Simulation summary

Compound, Case, Theory, Remark, Molecular ΔE_ads (negative for binding) [eV]
amorphous SiO2 with 4.1 OH per nm², "RuO4 adsorbed on a full inhibitor layer of trimethoxy(phenyl)silane (bound by SiPh(OMe)3 + H* → SiC8H11O2* + CH4O; 2.1 per nm²), 1.45 nm² cell", r²SCAN+rVV10, not checked against measurements; one patch of a glass that a learned potential made; the slab has a lower form, -0.53
amorphous Si3N4 with 4.3 NH2 and 4.3 NH per nm², "bis(ethylcyclopentadienyl)ruthenium adsorbed on a full inhibitor layer of butyltrihydroxysilane (bound by Si(nBu)(OH)3 + NH2* → SiC4H11O3* + NH3; 3.4 per nm²), less one molecule per cell,, 1.16 nm² cell", HSE06-D3(BJ)//r²SCAN+rVV10, not checked against measurements; one patch of a glass that a learned potential made; the reference layer relaxed to a lower form; the slab has a lower form, -1.29
amorphous Al₂O₃ film surface with an areal OH density of 7.2/nm², "MoCl5 adsorbed on a full inhibitor layer of trichloro(propyl)silane (bound by Si(nPr)Cl3 + H* → SiC3H7Cl2* + HCl; 2.7 per nm²), 1.11 nm² periodic slab model", rev-vdW-DF2//r²SCAN+rVV10, not checked against measurements; one patch of a glass that a learned potential made; the slab has a lower form, -0.71
bare Ru(0001), "RuO4 adsorbed on a full inhibitor layer of pivalic acid (bound by tBuCOOH → C5H9O2* + ½ H2; 3.8 per nm²), 1.57 nm² cell", r²SCAN+rVV10, "not checked against measurements; the inhibitors move aside, over an unknown barrier", -4.79
amorphous HfO2 with 6.7 OH per nm², "H2O adsorbed on a full inhibitor layer of butylamine (bound by BuNH2 + OH* → C4H10N* + H2O; 4.2 per nm²), 1.19 nm² cell", optB88-vdW//r²SCAN+rVV10, r2SCAN+rVV10 missed its lab check on layers' densities and losses; one patch of a glass that a learned potential made, -0.79
bare W(110), "dicarbonyl(methylcyclopentadienyl)(nitrosyl)molybdenum adsorbed on a full inhibitor layer of (dimethylamino)trimethylsilane (bound by SiMe3(NMe2) → SiC5H14N* + ½ H2; 2.0 per nm²), 1.48 nm² cell", r²SCAN+rVV10, not checked against measurements, -0.58
bare TiN(100) slab, "RuO4 adsorbed on a full inhibitor layer of butylamine (bound by BuNH2 → C4H10N* + ½ H2; 5.6 per nm²), 1.78 nm² periodic slab model", r²SCAN+rVV10, not checked against measurements, -2.78
Cu(111) (clean surface), "RuO4 adsorbed on a full inhibitor layer of ethanethiol (bound by EtSH → C2H5S* + ½ H2; 6.1 per nm²), less one molecule per cell,, 1.48 nm² periodic slab model", optB88-vdW//r²SCAN+rVV10, "not checked against measurements; the inhibitors move aside, over an unknown barrier", -2.48